Calculated properties

TiMn (Pm-3m, No. 221), j: 1.2, double counting: fixed, bands: r2scan, kelvin: 600 / r2SCAN+DMFT at 600 K with J = 1.2 eV and a fixed double counting / relative resistivity variation (assumed scattering rate 1/τ → 0.1/τ): 47 %
Fe5Ni (Cmmm, No. 65), j: 1.1, double counting: fixed, bands: r2scan, kelvin: 600 / r2SCAN+DMFT at 600 K with J = 1.1 eV and a fixed double counting / relative resistivity variation (assumed scattering rate 1/τ → 0.1/τ): 7 % / S²σ (paramagnetic, DMFT, T = 600 K): 0.0 μW/(cm K²) / paramagnetic DMFT electronic thermal conductivity at 600 K: 15.0 W/mK
Mn3Fe2 (R-3m, No. 166), u: 5.7, double counting: fixed, bands: r2scan, kelvin: 600 / r2SCAN+DMFT at 600 K with U = 5.7 eV and a fixed double counting / relative resistivity variation (assumed scattering rate 1/τ → 0.1/τ): 4 % / S²σ (paramagnetic, DMFT, T = 600 K): 0.0 μW/(cm K²) / paramagnetic DMFT electronic thermal conductivity at 600 K: 13.3 W/mK
FeCo5Al4 (R-3m, No. 166), u: 7.5, double counting: fixed, bands: r2scan, kelvin: 600 / r2SCAN+DMFT at 600 K with U = 7.5 eV and a fixed double counting / relative resistivity variation (assumed scattering rate 1/τ → 0.1/τ): 25 % / S²σ (paramagnetic, DMFT, T = 600 K): 3.8 μW/(cm K²) / paramagnetic DMFT electronic thermal conductivity at 600 K: 7.7 W/mK